Computed values

When gold-site hafnium (next to 10 Au and 2 Sn) in rhombohedral Au5Sn (space group R32, No. 155) (1 out of 20) is calculated with DFT-HSE06 (remark: doubtful), the substitution energy E_sub is -1.06 eV.

We ran MACE-MPA-0 (machine-learned potential) on germanium-site arsenic (site 2 of 4) in orthorhombic Sc2Nb3Ge3 (space group Amm2, No. 38) (1 out of 12) and found that its substitution energy E_sub is -0.16 eV.

We ran vdW-DF-cx on barium-site calcium in hexagonal barium nickelate (space group P6_3mc, No. 186) (1 out of 6) (remark: doubtful: it includes the strain energy of another functional's geometry) and found that its substitution energy E_sub is 0.89 eV.

We ran r²SCAN+SOC on Sn substituting for Al in Rh3Ga2Al2 (space group R-3m) (1 in 8) (remark: doubtful: it includes the strain energy of another functional's geometry) and found that its substitution energy E_sub is 1.40 eV.

We ran MACE-MPA-0 (machine-learned potential) on Bi substituting for Sn (4-fold site) in Sr2Zn4GaSn3 (space group P-4m2) (1 in 12) and found that its substitution energy E_sub is 0.30 eV.

When copper-site silver in rhombohedral SrAu2Cu (space group R-3m, No. 166) (1 out of 8) is calculated with DFT-r2SCAN, the substitution energy E_sub is -0.01 eV.

When Cd substituting for Ag in Cs3Ag3P2 (space group R-3m) (1 in 12) is calculated with DFT-r2SCAN (remark: doubtful), the substitution energy E_sub is 0.76 eV.

When aluminum-site cadmium in tetragonal Rh3Al (space group P4/mbm, No. 127) (1 out of 8) is calculated with DFT-r2SCAN, the substitution energy E_sub is 2.84 eV.

We ran MACE-MPA-0 (machine-learned potential) on Ge substituting for Al (site 3 of 4) in CdAl4As4S (space group R3m) (1 in 16) and found that its substitution energy E_sub is 0.88 eV.

We ran DFT-r2SCAN on phosphorus-site sulfur (3-fold site) in trigonal RhNiP (space group P31m, No. 157) (1 out of 9) and found that its substitution energy E_sub is 1.03 eV.

We ran DFT-r2SCAN on barium-site rubidium in hexagonal KBaSb (space group P6_3/mmc, No. 194) (1 out of 12) (remark: doubtful) and found that its substitution energy E_sub is 1.70 eV.

When boron-site selenium in hexagonal titanium diboride (1 out of 16) is calculated with MS-B86bl, the substitution energy E_sub is 6.62 eV.

We ran DFT-r2SCAN on boron-site phosphorus in hexagonal Ti2TaB6 (space group P6/mmm, No. 191) (1 out of 18) and found that its substitution energy E_sub is 3.42 eV.

We ran DFT-HSE06 on Tl substituting for Sn in Na2SnBr4 (space group Cmmm) (1 in 4) and found that its substitution energy E_sub is 0.54 eV.

When thallium-site indium in orthorhombic CaTl2O4 (space group Cmcm, No. 63) (1 out of 12) is calculated with DFT-HSE06, the substitution energy E_sub is -2.56 eV.

We ran r²SCAN+SOC on Se substituting for P in Pd5CdP (space group P4/mmm) (1 in 4) and found that its substitution energy E_sub is 1.24 eV.

We ran DFT (LDA) on nitrogen-site oxygen (site 6 of 7) in monoclinic HfZr5TiN7 (space group Cm, No. 8) (1 out of 21) (remark: doubtful: it includes the strain energy of another functional's geometry) and found that its substitution energy E_sub is -1.20 eV.

When germanium-site arsenic (next to 3 Ge and 1 Sn) in monoclinic Sn7Ge4Si3 (space group Cm, No. 8) (1 out of 12) is calculated with r²SCAN+D3(BJ)-ATM, the substitution energy E_sub is 0.34 eV.

When copper-site lead in stannite copper cadmium tin selenide (space group I-42m, No. 121) (1 out of 8) is calculated with vdW-DF3-opt2, the substitution energy E_sub is 0.74 eV.

We ran DFT-r2SCAN on magnesium-site mercury in wurtzite magnesium telluride (1 out of 18) and found that its substitution energy E_sub is 1.82 eV.

We ran TM on Co substituting for Ni in Sc2Ni (space group Fd-3m) (1 in 8) (remark: doubtful: it includes the strain energy of another functional's geometry) and found that its substitution energy E_sub is 0.35 eV.

We ran MACE-MPA-0 (machine-learned potential) on rhodium-site ruthenium in cubic ScRhTe (space group F-43m, No. 216) (1 out of 8) and found that its substitution energy E_sub is 1.16 eV.

When Pb substituting for Si in La2Ru2GeSi (space group P4mm) (1 in 4) is calculated with PET-OMAD-S (machine-learned potential), the substitution energy E_sub is 1.77 eV.

When Te substituting for In in In2Si2O7 (space group C2/m) (1 in 10) is calculated with DFT-PBEsol, the substitution energy E_sub is 4.05 eV.

We ran DFT-HSE06 on silver-site zinc in rhombohedral RbK2Ag3Sb2 (space group R-3m, No. 166) (1 out of 12) (remark: doubtful: it includes the strain energy of another functional's geometry) and found that its substitution energy E_sub is 0.96 eV.

When V substituting for Ge in CaMnGe2O7 (space group C2) (1 in 6) is calculated with DFT (LDA) (remark: doubtful: it includes the strain energy of another functional's geometry), the substitution energy E_sub is -3.05 eV.

When gallium-site lithium in tetragonal Fe6GaSi (space group P4/mmm, No. 123) (1 out of 4) is calculated with MACE-MPA-0 (machine-learned potential), the substitution energy E_sub is 1.22 eV.

When arsenic-site silicon (site 2 of 4) in rhombohedral InGa2Al3As6 (space group R3, No. 146) (1 out of 24) is calculated with DFT-HSE06 (remark: doubtful: it includes the strain energy of another functional's geometry), the substitution energy E_sub is 2.49 eV.

We ran PET-OMat-S (machine-learned potential) on Co substituting for Si in NiSi2 (space group Fm-3m) (1 in 32) and found that its substitution energy E_sub is -0.42 eV.

We ran DFT-HSE06 on sulfur-site chlorine (site 3 of 3) in a sheet of ordered PtS1.5Se0.5 (1 out of 18) (remark: doubtful: it includes the strain energy of another functional's geometry) and found that its substitution energy E_sub is 1.14 eV.

We ran BEEF-vdW on niobium-site tantalum in tetragonal HfNb2Mo3 (space group P4/mmm, No. 123) (1 out of 8) (remark: doubtful: it includes the strain energy of another functional's geometry) and found that its substitution energy E_sub is -0.09 eV.

When Li substituting for Hg in CdHgZn2Se4 (space group Pmm2) (1 in 4) is calculated with optPBE-vdW (remark: doubtful: it includes the strain energy of another functional's geometry), the substitution energy E_sub is -1.36 eV.